Computed values

Rb3TiF8 (space group Cmcm)
functional: r2SCAN
μ_0M_s: 0.051 T